At the r2SCAN meta-GGA level, an O atom (bonded to 2 In and 2 Zn; 3.78 Å from the defect) at interstitial H (charge -1; as a hydroxyl; nearest metals Zn at 2.5 Å, In at 2.7 Å, In at 2.9 Å, Zn at 3.0 Å and In at 3.4 Å) in a-InGaZnO4 (low density, 5.24 g/cc) (remark: not checked against measurements; a learned potential made the glass; the structure isn't a minimum in HSE06; it may ionize in a larger cell; metals trap two of the electrons, and in HSE06 such forms are almost never as stable as charge +1; without the cell's charged background, about 0.2 eV higher per unit of positive charge; with the core hole its sign may differ) shows an initial-state oxygen 1s core-electron binding energy minus its mean value in the film without defects of -0.35 eV and an initial-state contribution to the O 1s binding energy shift, referenced to the same atom with no defect present of -0.06 eV.